Calculated properties

PBEsol predicts that the band of the rock of CH3 bonded to Si (the highest in wavenumber of 3 such; 3 modes per cell) at the reacting site after the step N-H* + SiMe3(NMe2) → N-SiMe3* + HNMe2 on β-Si3N4(10-10) with 4.5 NH2 and 4.5 NH per nm² (1.3 nm² cell) (remark: not checked against measurements; the product may have lower forms; rough, from few k-points) has an infrared intensity per cell, sum of the two in-plane polarizations of 250 km/mol.
PBEsol ΔSCF on HSE06 geometries predicts that a Hf atom (bonded to 6 O at 2.07 to 2.26 Å and 1 Al at 3.10 Å; 2.1 Å from the defect's centre; 1.4 Å into the amorphous HfO2 from the interface) at an O vacancy (charge 0; 0.1 Å into the amorphous Al2O3 from the interface) in a stack of a-HfO2-coated a-Al2O3 (remark: atoms' shifts narrowly missed their lab check; one small model of the interface; a lower structure may be missing; the frozen core made Hf's shifts 21% too large in test molecules) has a core-level shift (CLS) of Hf 4f from its mean binding energy inside the pristine (defect-free) amorphous HfO2 of -0.17 eV, an initial-state part of ΔE_B(Hf 4f) w.r.t. the mean E_B of interior sites in amorphous HfO2 with the defect absent of 0.12 eV and a Hf 4f final-state shift, referenced to the mean peak position in the interior of the pristine amorphous HfO2 of -0.29 eV.